Calculated properties

[r2SCAN] Mg₂SiO₄ (P-3m1), (10-10)-oriented surface, top layer O, then 2 Mg and, on the other side, top layer SiO, then 2 O: average surface formation energy = 1.81 J/m², occupied surface-state energy relative to the VBM = 0.58 eV, empty surface state depth below E_C = 1.43 eV, mean direction-averaged surface stress (tensile positive) = 0.1 N/m
[r²SCAN+rVV10] Na₃Sr₃GaP₄ (P6₃mc), (0001)-oriented surface, top layer 3 Na, then 3 P and, on the other side, top layer P, then 3 Sr: average surface formation energy = 0.93 J/m², mean direction-averaged surface stress (tensile positive) = 0.4 N/m
[r2SCAN] LaTiNbIr₂ (I-4m2), (103)-oriented surface, top layer Ti, then Ir and, on the other side, top layer Nb, then Ir: average surface formation energy = 1.78 J/m², mean direction-averaged surface stress (tensile positive) = 2.3 N/m
[r2SCAN] Mo₂Cr₃C₂ (C2/m), (001)-oriented surface, top layer Cr, then Mo and, on the other side, top layer Mo, then C: average surface formation energy = 2.83 J/m², mean direction-averaged surface stress (tensile positive) = 1.2 N/m
[r2SCAN] Sc₈CoNi₂ (C2/m), (001)-oriented surface, top layer ScNi, then Sc and, on the other side, top layer Sc, then Sc and Co: average surface formation energy = 1.48 J/m², mean direction-averaged surface stress (tensile positive) = 2.0 N/m
[r2SCAN] LiAlSi (F-43m), (311)-oriented surface, top layer Si, then Al and, on the other side, top layer Li, then Al: average surface formation energy = 1.24 J/m², mean direction-averaged surface stress (tensile positive) = 0.8 N/m
[r2SCAN] Zr5Si4 (P41212), (001) surface, ending in Zr over Zr and Si and, on the other side, ending in Zr over Si: average surface formation energy = 2.03 J/m², mean direction-averaged surface stress (tensile positive) = 1.6 N/m
[r2SCAN] YAu₂Ga (P6₃/mmc), (0001)-oriented surface, top layer Ga, then Au and, on the other side, top layer Au, then Y: average surface formation energy = 1.19 J/m², mean direction-averaged surface stress (tensile positive) = 1.8 N/m
[r2SCAN] Mn₂Co₂₁B₆ (Fm-3m), (111)-oriented surface, top layer Co, then 7 Co and, on the other side, top layer Mn, then 3 B: average surface formation energy = 2.36 J/m², mean direction-averaged surface stress (tensile positive) = 2.6 N/m
[r2SCAN] CaLaBiFeO₆ (Pc), (10-1)-oriented surface, top layer O, then O, O and LaBiFe and, on the other side, top layer O, then O, O and Ca: average surface formation energy = 0.72 J/m², mean direction-averaged surface stress (tensile positive) = 1.5 N/m
[r2SCAN] Ca₅AuZn₂ (I4/mcm), (110)-oriented surface, top layer Zn, then 2 Ca and, on the other side, top layer Ca₄Zn₂, then Zn: average surface formation energy = 0.75 J/m², mean direction-averaged surface stress (tensile positive) = 0.4 N/m
[r2SCAN] Rh₂CuGe (Fm-3m), (100)-oriented surface, top layer CuGe, then 2 Rh and, on the other side, top layer 2 Rh, then CuGe: average surface formation energy = 2.30 J/m², mean direction-averaged surface stress (tensile positive) = 1.5 N/m
[r2SCAN] Yb₂MnS₄ (Fd-3m), (110)-oriented surface, top layer YbS₁.₅ (out of YbS₂), then YbMnS₂ and, on the other side, top layer 0.5 S (out of YbS₂), then YbMnS₂: average surface formation energy = 0.81 J/m², mean direction-averaged surface stress (tensile positive) = 0.4 N/m
[r2SCAN] VPd₆In (P4/mmm), (101)-oriented surface, top layer Pd, then PdIn and, on the other side, top layer Pd, then VPd: average surface formation energy = 1.81 J/m², mean direction-averaged surface stress (tensile positive) = 1.4 N/m
[r2SCAN] Mg₃Nb₆O₁₁ (P-3m1), (01-11)-oriented surface, top layer Nb₄O₅, then Mg and, on the other side, top layer Mg, then Nb: average surface formation energy = 1.66 J/m², mean direction-averaged surface stress (tensile positive) = 0.8 N/m
[r2SCAN] BaRu₄Sb₁₂ (Im-3), (211)-oriented surface, top layer Sb, then Sb and BaRu₂ and, on the other side, top layer Sb, then Sb and Sb: average surface formation energy = 1.09 J/m², mean direction-averaged surface stress (tensile positive) = 0.4 N/m
[r2SCAN] BaZn₂Al₂ (I4/mmm), (001)-oriented surface, top layer Ba, then Zn and, on the other side, top layer Zn, then 2 Al: average surface formation energy = 0.95 J/m², mean direction-averaged surface stress (tensile positive) = 0.6 N/m
[r²SCAN+rVV10] K₃AuO (Pm-3m), (210)-oriented surface, top layer KAu, then K₂O and, on the other side, top layer K₂O, then KAu: average surface formation energy = 0.43 J/m², occupied surface-state energy relative to the VBM = 0.33 eV, mean direction-averaged surface stress (tensile positive) = 0.3 N/m
[r2SCAN] Mg₅Zn (P4/mmm), (100)-oriented surface, top layer Mg (out of 3 Mg), then Mg₂Zn and, on the other side, top layer 2 Mg (out of 3 Mg), then Mg₂Zn: average surface formation energy = 0.82 J/m², mean direction-averaged surface stress (tensile positive) = 1.0 N/m
[r2SCAN] LaRh₂Si₂ (I4/mmm), (001)-oriented surface, top layer Si, then 2 Rh and, on the other side, top layer La, then Si: average surface formation energy = 1.36 J/m², mean direction-averaged surface stress (tensile positive) = 0.8 N/m
[r2SCAN] La₁₁V₄O₂₆ (P-1), (001)-oriented surface, top layer O, then La and O and, on the other side, top layer O, then O and LaVO: average surface formation energy = 0.74 J/m², mean direction-averaged surface stress (tensile positive) = 0.2 N/m
[r2SCAN] BaYCoMnO₅ (Pm), (100)-oriented surface, top layer CoMnO₃, then BaYO₂ and, on the other side, top layer BaYO₂, then CoMnO₃: average surface formation energy = 1.26 J/m², mean direction-averaged surface stress (tensile positive) = 2.6 N/m
[r²SCAN+rVV10] AgIn₃As₂Se₂ (P-4m2), (100)-oriented surface, top layer In₂AsSe, then AgInAsSe and, on the other side, top layer AgInAsSe, then In₂AsSe: average surface formation energy = 0.63 J/m², mean direction-averaged surface stress (tensile positive) = 0.4 N/m
[r2SCAN] ScRh₃Si₇ (R-3c), (11-23)-oriented surface, top layer Si, then Sc and, on the other side, top layer Si, then 2 Si: average surface formation energy = 1.49 J/m², mean direction-averaged surface stress (tensile positive) = 1.9 N/m
[r2SCAN] Y3Ag4Sn4 (Immm), (001) surface, ending in Y over 2 Ag and, on the other side, ending in YSn2 over Y: average surface formation energy = 1.17 J/m², mean direction-averaged surface stress (tensile positive) = 1.3 N/m
[r2SCAN] Sr2IrPd3Sn4 (P-4m2), (101) surface, ending in half a plane of Sr over PdSn and, on the other side, ending in half a plane of Sr over IrSn: average surface formation energy = 0.96 J/m², mean direction-averaged surface stress (tensile positive) = 0.6 N/m
[r2SCAN] D023 HfAl3 (I4/mmm), (001) surface, ending in Al over Hf and, on the other side, ending in 2 Al over Al: average surface formation energy = 1.75 J/m², mean direction-averaged surface stress (tensile positive) = 0.2 N/m
[r2SCAN] Ba7Al(BO3)6 (R-3), (10-11) surface, ending in O over BaO (out of BaO2) and B and, on the other side, ending in O over O (out of BaO2) and B: average surface formation energy = 0.75 J/m², mean direction-averaged surface stress (tensile positive) = 0.2 N/m
[r²SCAN+rVV10] Ca₅As₃ (P6₃/mcm), (0001)-oriented surface, top layer 2 Ca, then Ca₃As₃ and, on the other side, top layer Ca₃As₃, then 2 Ca: average surface formation energy = 0.79 J/m², mean direction-averaged surface stress (tensile positive) = 0.4 N/m
[r2SCAN] DyIrIn (P-62m), (0001)-oriented surface, top layer Dy₃Ir, then Ir₂In₃ and, on the other side, top layer Ir₂In₃, then Dy₃Ir: average surface formation energy = 1.41 J/m², mean direction-averaged surface stress (tensile positive) = 0.7 N/m
[r2SCAN] ZrPtGa (P-62c), (10-10)-oriented surface, top layer Zr, then Pt₂Ga₂ and, on the other side, top layer 2 Ga, then 2 Pt: average surface formation energy = 1.99 J/m², mean direction-averaged surface stress (tensile positive) = 2.1 N/m
[r2SCAN] Ba₂(NO₃)(OH)₃ (P-62m), (10-11)-oriented surface, top layer half a layer of OH, then Ba: average surface formation energy = 0.46 J/m², mean direction-averaged surface stress (tensile positive) = 0.2 N/m